Computed values

When ZrC (Fm-3m) is measured, the work function is 3.8 eV. When the (001) facet of cubic ZrC (7.1 Å thick film) is calculated with DFT (PBE), the work function φ is 3.80 eV.